Computed values

Q: What does BEEF-vdW give for KMnBiCl<sub>6</sub> (P312) (alternating spin-up and spin-down (10-10) planes) (remark: doubtful: it includes the strain energy of another functional's geometry)?
A: The total energy relative to the ferromagnetically initialized calculation is -1.92 meV per Mn atom.

Q: What does N12 give for Ba2MnZn2As2O2 (I4/mmm) (spins alternating (110) planes) (remark: doubtful: it includes the strain energy of another functional's geometry)?
A: The total energy relative to the ferromagnetically initialized calculation is 32.79 meV per Mn atom.

Task: estimate the HISS result for Y<sub>3</sub>MnAl<sub>3</sub>SiGe (P-6) (alternating spin-up and spin-down (0001) planes) (remark: doubtful: it includes the strain energy of another functional's geometry).
Answer: total energy relative to the ferromagnetically initialized calculation -320.4 meV per Mn atom

Task: estimate the r²SCAN result for Mg<sub>2</sub>MnIBr<sub>5</sub> (Cm) (without spin polarization) (remark: doubtful: it includes the strain energy of another functional's geometry).
Answer: total energy relative to the ferromagnetically initialized calculation 3462 meV per Mn atom